1. Cr3Co (space group Immm, #71): PBEsol lattice constant a 2.853 Å, lattice constant b 3.945 Å, lattice constant c 7.777 Å, density 8.154 g/cm³, mean distance to the nearest neighbour 2.367 Å, mean distance from Co to its 14 nearest neighbours 2.586 Å
2. Mg3ZnO4 (space group P-43m), N substituting for O, 1 in 16: r2SCAN net spin moment of the cell 0.999 μB, largest spin moment on one atom 0.526 μB